Mg5Pt6Hg (space group P4/mmm), (001) surface / r2SCAN / SH adsorption energy (r2SCAN): -0.51 eV